Computed values

Calculations on rhombohedral V-W compound V₉W₄ (R3̄m, rhombohedral) with DFT (r2SCAN) yield a density of states within about 0.4 eV of the Fermi energy of 0.779 states/eV per atom.